cubic CoPt3Al4 (Im-3m) was studied in r2SCAN, where its formation enthalpy equals -0.9 eV atom⁻¹. A two-dimensional (2D) nanosheet of monoclinic Hf2ZrS2Se4 (C2/m) (1 layer) was studied in HSE06+D3, where its computed direct band gap equals 1.493 eV and its harmonic average of the effective mass of holes over crystal directions equals 0.209 m₀. An Ir_In^0 center in cubic Ir7In (Fm-3m) (32-atom cell, In-rich) was studied in HSE06 (remark: doubtful: it includes the strain energy of another functional's geometry), where its E_form equals 0.3 eV. Within r2SCAN+SOC, the (010) surface of CaMg2Rh (Pnma) (11.7 Å film) (remark: doubtful) is found to have an electronic DOS in a window of about ±0.2 eV centered on the Fermi energy of 0.453 states/eV per atom. A Ru_In^0 center in tetragonal RuIn2 (P4/mmm) (24-atom cell, In-rich) was studied in HSE06 (remark: doubtful: it includes the strain energy of another functional's geometry), where its E_form equals 2.9 eV. Within PBEsol, Pd2Si (P31m) is found to have a cell parameter a of 6.456 angstrom and a unit cell dimension c of 3.458 angstrom. Within optB88-vdW, a neutral N interstitial in cubic Laves phase LaAl2 (Fd-3m) (24-atom cell) is found to have an electronic DOS in a window of about ±0.4 eV centered on the Fermi energy of 0.583 states/eV per atom. the orthorhombic Pd2In (001) surface (Pnma) (4.1 Å film) was studied in PBEsol, where its electronic DOS in a window of about ±0.2 eV centered on the Fermi energy equals 0.572 states/eV per atom.